Computed values

C14 WFe2 | DFT (PBEsol) (remark: doubtful) | density of states within about 0.4 eV of the Fermi level 1.178 states/eV per atom | spin polarisation near the Fermi level 6.10 % | largest spin moment on one atom 0.992 μB
AgCdC12 in P6/mmm, hexagonal | DFT (PBE) | density of states within about 0.4 eV of the Fermi level 0.083 states/eV per atom
MoS2 in P21/m | DFT-LDA | density of states within about 0.4 eV of the Fermi level 0.333 states/eV per atom
Sn3Si3CGe5 in P3m1, trigonal | DFT (PBEsol) | density of states within about 0.4 eV of the Fermi level 0.125 states/eV per atom
MnS2 in Fd-3m, cubic, ε_[111] = +0.75%, uniaxial | DFT (PBE) | density of states within about 0.4 eV of the Fermi level 0.348 states/eV per atom | spin polarisation near the Fermi level -12.73 % | largest spin moment on one atom 2.774 μB; vs experiment: unstrained MnS2 (Pa-3): ordered moment 5 μB (for Mn, 4.2 K)
BiScPI in P3m1, trigonal | PBE+D3(BJ) | density of states within about 0.4 eV of the Fermi level 0.558 states/eV per atom
TaSiC2 in P3m1, trigonal, pressure: 6 GPa | LAK | density of states within about 0.4 eV of the Fermi level 0.265 states/eV per atom
TaMo2Cu2Al6 in Cm | DFT (PBE) | density of states within about 0.4 eV of the Fermi level 0.471 states/eV per atom
TaNb5P6 in Imm2, orthorhombic, +2.4% biaxial (010) strain at constant perpendicular cell length | DFT (PBE) | density of states within about 0.4 eV of the Fermi level 0.284 states/eV per atom | energy relative to the unstrained cell 22.49 meV/atom | mean in-plane stress, positive in tension 9.173 GPa
MgCo2 in P63/mmc, no spin | DFT (PBE) | density of states within about 0.4 eV of the Fermi level 1.329 states/eV per atom
CdPbAs2 in Aem2 | DFT-LDA | density of states within about 0.4 eV of the Fermi level 0.189 states/eV per atom
PdNi7Ge4Si4 in Pm, +1.5% biaxial strain in the (001) plane | DFT (PBE) | density of states within about 0.4 eV of the Fermi level 0.338 states/eV per atom | energy relative to the unstrained cell 3.290 meV/atom | mean in-plane stress, positive in tension 2.495 GPa
Hf2WNbO8 in Cmmm, orthorhombic | DFT (PBEsol) | density of states within about 0.4 eV of the Fermi level 0.512 states/eV per atom
Ga5AlN5P in P3m1, +2.25% shear strain between [1-100] and [11-20] | DFT (PBEsol) | density of states within about 0.4 eV of the Fermi level 0.051 states/eV per atom | energy relative to the unstrained cell 1.803 meV/atom | shear stress 2.076 GPa
MoSb2 in Pnnm, orthorhombic, lattice parameters set to CrSb2 values | DFT (PBE) | density of states within about 0.4 eV of the Fermi level 0.799 states/eV per atom
ordered Ta0.5Nb0.5C in R-3m, rhombohedral | DFT-LDA | density of states within about 0.4 eV of the Fermi level 0.331 states/eV per atom | energy relative to the P4/mmm order -0.987 meV/atom